First-principles data

Crystal	Space group	System	Method	Remark	Result
antipolar Pbca-ZrO2 with 6.25% of the host cations replaced by neodymium and 1.56% of the oxygen sites left vacant to compensate	-	film constrained in plane to the (111) net of the polar phase, biaxially strained by +2%, own lowest-energy orientation, alloy modeled by one Zr30Nd2O63 SQS	r²SCAN+rVV10	-	mean Bader net atomic charge on neodymium 2.21 e; mean Bader net atomic charge on zirconium 2.69 e; mean Bader net atomic charge on oxygen -1.35 e
W	Pm-3n	one phosphorus atom captured by a single vacancy, most stable of the inequivalent W sites, vacancies equilibrated, in PH3/H2 at 1 bar each, assuming no compound precipitates	r²SCAN+rVV10 on rescaled r²SCAN geometries	not checked against measurements	common logarithm of the equilibrium P-to-host atom ratio in solid solution at 100 °C -9.1; common logarithm of the equilibrium P-to-host atom ratio in solid solution at 400 °C -4.3